[HISS] orthorhombic ScTiNi [Pnma, orthorhombic], (001) surface, thickness t = 14.7 Å (remark: doubtful: it includes the strain energy of another functional's geometry): surface energy σ = 2.04 J/m²
[DFT-PBEsol] SrBi2Al2O7 [R32], Si substituting for Bi, 1 in 8: substitution energy E_sub = -2.39 eV
[DFT (LDA)] hexagonal SrNi2Zn3 [P6/mmm, hexagonal], Ag substitutional on Ni (AgNi), site fraction 1/12: electronic DOS in a window of about ±0.4 eV centered on the Fermi energy = 0.512 states/eV per atom
[GFN1-xTB (tight binding)] rhombohedral Zr4SeS7 [R3m, rhombohedral]: hole effective mass (harmonic mean over directions) = 1.226 m0, G_VRH = 13.63 GPa, Young's modulus E in the Hill approximation = 34.85 GPa, highest Γ-point phonon frequency of the simulation cell = 304.5 cm⁻¹, ZrS2–ZrSe2 mixing energy (Fd-3m endmembers as reference) = -14.07 meV per atom, Poisson's ratio from the Hill-averaged bulk and shear moduli = 0.278
[DFT-r2SCAN] cubic TiCr2Mn [F-43m, cubic], vanadium substitutional on Cr (next to 4 Cr and 4 Ti), site fraction 1/16: unit-cell parameter a = 5.784 Å, ⟨d⟩ from the doped site to its 8 NNs = 2.528 Å, per-atom volume change ΔV/V0 = 0.475 %
[PET-OMat-S (machine-learned potential)] tetragonal HfMoO4 [I41/amd, tetragonal], (110) surface, thickness t = 5.3 Å: surface energy σ = 1.65 J/m²
[DFT-PBEsol] AgScInAl [Pmmm]: calculated VBM–CBM gap = 0.00 eV
[DFT-HSE06] orthorhombic SrAg2GeS4 [I222, orthorhombic], Cu substitutional on Ag (CuAg), site fraction 1/8: unit-cell parameter a = 6.736 Å, b = 6.930 Å, length of lattice vector c = 7.743 Å, ⟨d⟩ from the doped site to its 5 NNs = 2.614 Å, per-atom volume change ΔV/V0 = -1.220 %
[DFT-HSE06] monoclinic Au6Sn2Bi [C2/c, monoclinic]: calculated VBM–CBM gap = 0.00 eV
[DFT-PBEsol] monoclinic Na2Li2HfO4 [C2/m, monoclinic]: static dielectric constant κ = 10.2
[rVV10] monoclinic Sb3AsTe3 [C2/m, monoclinic], neutral Te monovacancy (VTe) (site 1 of 3), 42 atoms per supercell, pure elements as reference: formation energy = 1.50 eV
[DFT-HSE06] tetragonal plutonium ditelluride (PuTe2) [P4/nmm, tetragonal]: net spin moment = 1.66 μB/atom
[DFT-HSE06] orthorhombic Pt3B [P2221, orthorhombic], C substitutional on B (CB), site fraction 1/8: electronic DOS in a window of about ±0.4 eV centered on the Fermi energy = 0.331 states/eV per atom
[DFT-r2SCAN] rhombohedral Fe2Co2Ni [R3m, rhombohedral], (11-20) surface, thickness t = 4.9 Å: net spin moment = 2.14 μB/atom
[DFT-PBEsol] tetragonal SrCrNiP2 [I-4m2, tetragonal], (100) surface, thickness t = 3.8 Å: electronic DOS in a window of about ±0.2 eV centered on the Fermi energy = 0.545 states/eV per atom, spin polarisation near the Fermi level = 49.44 %, maximum site-projected spin moment = 2.190 μB
[GW (G₀W₀@r2SCAN)] orthorhombic BaAg2HfSe4 [I222, orthorhombic], (001) surface, thickness t = 4.2 Å: calculated VBM–CBM gap = 4.65 eV
[DFT-r2SCAN] AgCuGa [P-6m2], neutral B interstitial, 36-atom cell: maximum host-atom displacement Δr_max = 0.277 Å
[rev-vdW-DF2] Ca2Rh3Al [R-3m]: electronic DOS in a window of about ±0.4 eV centered on the Fermi energy = 0.672 states/eV per atom
[DFT-HSE06] tetragonal NdCoSi3 [I4mm, tetragonal] (remark: doubtful: the cell isn't fully relaxed): electronic DOS in a window of about ±0.4 eV centered on the Fermi energy = 0.575 states/eV per atom, spin polarisation near the Fermi level = 59.14 %, maximum site-projected spin moment = 3.234 μB
[DFT-HSE06] Na3Ca3InP4 [P63mc], Sn substituting for In, 1 in 4: calculated E_LUMO − E_HOMO = 0.000 eV
[DFT-r2SCAN] CdGaAsS [R3m], (11-20) surface, 8.1 Å film: calculated smallest direct gap = 1.974 eV
[DFT-r2SCAN] Hf2Nb3MoN6 [Amm2]: E_form = -1.29 eV per atom
[r2SCANh] Pb3Bi2S6 [P-1]: calculated largest energy gap near the Fermi level = 1.272 eV, calculated E_LUMO − E_HOMO = 1.272 eV
[DFT-PBEsol] BeZn3Te4 [P3m1], Ag substituting for Be, 1 in 4: substitution energy E_sub = 0.85 eV